{"compound": "Sc2CoZn16", "space_group": "R3m", "method": "r2SCAN", "principal component of the electric field gradient at the cobalt site [×10²¹ V/m²]": 0.35, "EFG asymmetry parameter η at the Co site": 0.00, "modulus of the cobalt nuclear quadrupole coupling e²Qq/h [MHz]": 3.55, "highest Co NQR frequency [MHz]": 0.761}
{"compound": "Rh2Au3Zn4", "space_group": "P-3m1", "method": "r2SCAN", "mean atomic volume [Å³ per atom]": 14.7}
{"compound": "RbCuAl(PO4)2", "space_group": "P21/c", "method": "r2SCAN+U", "average Bader volume of Rb [Å³]": 25.4, "average Bader volume of Cu [Å³]": 9.4, "average Bader volume of Al [Å³]": 3.4, "average Bader volume of P [Å³]": 2.7, "average Bader volume of O [Å³]": 15.1}
{"compound": "LaCo6Zn6", "space_group": "Immm", "method": "r2SCAN", "modulus of elasticity in shear [GPa]": 46.8, "Young's modulus E [GPa]": 124, "Poisson's ratio": 0.32, "ρ_calc [g cm⁻³]": 8.08, "modulus of hydrostatic compression [GPa]": 116, "universal elastic anisotropy index": 2.0}
{"compound": "LiIrAl2", "space_group": "Fm-3m", "method": "r2SCAN", "compression modulus [GPa]": 148}
{"compound": "RaTe3", "space_group": "P-421m", "method": "r2SCAN+rVV10", "formation energy per atom [eV per atom]": -1.05}
{"compound": "Pd5Ag2Zn", "space_group": "I4/mmm", "method": "r2SCAN", "real part of the dielectric constant at a wavelength of 633 nm": -9.5, "absorptive part ε_2 of the complex permittivity for 633 nm light": 17}
{"compound": "TaNiRh", "space_group": "P63/mmc", "method": "r2SCAN", "plasma energy [eV]": 2.63, "rms band velocity at the Fermi level [×10⁵ m/s]": 3.81, "ρλ [×10⁻¹⁶ Ω m²]": 31.5, "min. plasma freq. [eV]": 2.27, "maximum plasma frequency [eV]": 2.80, "ρλ product along the best axis [×10⁻¹⁶ Ω m²]": 29.9}
{"compound": "LaAg2Sn", "space_group": "Fm-3m", "method": "r2SCAN", "modulus of elasticity in shear [GPa]": 19.1, "Young's modulus E [GPa]": 52.7, "Poisson's ratio": 0.38, "ρ_calc [g cm⁻³]": 8.41, "modulus of hydrostatic compression [GPa]": 73.3, "universal elastic anisotropy index": 0.38}
{"compound": "CaCu4As3", "space_group": "P4/mmm", "method": "r2SCAN", "ρ_calc [g cm⁻³]": 6.46}
{"compound": "MgPd6Au", "space_group": "P4/mmm", "method": "r2SCAN", "mean atomic volume [Å³ per atom]": 15.3}
{"compound": "SrCdSbH", "space_group": "P3m1", "method": "r2SCAN", "energy above the hull (EAH) [meV per atom]": 13, "cohesive energy (E_coh) [eV per atom]": 2.60, "ρ_calc [g cm⁻³]": 5.55, "spin-orbit-corrected formation energy per atom [eV per atom]": -0.661}
{"compound": "Rh4AgGa5", "space_group": "P4/mmm", "method": "r2SCAN", "Ga 4p orbital occupancy per atom": 2.1, "DOS-weighted average of E − E_F over occupied Ga 4p states [eV]": -4.76}
{"compound": "Ta3FeRu2", "space_group": "Cmmm", "method": "r2SCAN", "Ta 5d orbital occupancy per atom": 3.9, "DOS-weighted average of E − E_F over occupied Ta 5d states [eV]": -3.26, "Fe 3d orbital occupancy per atom": 6.8, "DOS-weighted average of E − E_F over occupied Fe 3d states [eV]": -2.41, "Ru 4d orbital occupancy per atom": 7.3, "DOS-weighted average of E − E_F over occupied Ru 4d states [eV]": -3.63}
{"compound": "TlCr4VS8", "space_group": "Cm", "method": "r2SCAN", "rate of change of the band gap with pressure [meV/GPa]": -19.0, "calculated volume deformation potential of the band gap a_V [eV]": 1.14, "calculated volume deformation potential of the minimum direct band gap [eV]": 1.11, "fractional change in magnetic moment per fractional change in volume": 0.40, "modulus of hydrostatic compression [GPa]": 59.9}
{"compound": "Ba2Cu2Te2S", "space_group": "C2/m", "method": "r2SCAN+rVV10", "Te 5p orbital occupancy per atom": 5.2, "centre of gravity of the occupied Te 5p states with respect to the top of the valence band [eV]": -2.76, "S 3p orbital occupancy per atom": 5.3, "centre of gravity of the occupied S 3p states with respect to the top of the valence band [eV]": -3.15}